Calculated properties

According to DFT-r2SCAN, Sr2Zn3O5 in Immm has a density of 5.80 g/cm³, an energy above competing phases of 82 meV/atom and a cohesive energy of 4.32 eV/atom.
At the DFT-r2SCAN level, DyCo2Ge2 in I4/mmm shows a volume of 15.7 Å³/atom.